1. β-Si3N4(0001) with NH2 and NH coverages of 6.0 and 6.0 nm⁻², band of the wag of NH2 bonded to Hf (mixed with the bend of NH bonded to Hf and Si; one mode per cell) at the reacting site after the step N-H* + N-Hf(NH2)3* → (N)2Hf(NH2)2* + NH3 (earlier: HfCl4 binds at N-H and loses Cl as HCl, then NH3 replaces the grafted group's Cl with NH2, releasing HCl (three times)), 1.5 nm² cell: rev-vdW-DF2 (remark: such values missed their lab check in r2SCAN+rVV10; the product may have lower forms; less sure, as it couples to atoms that were held) band position (harmonic approximation) 432 cm⁻¹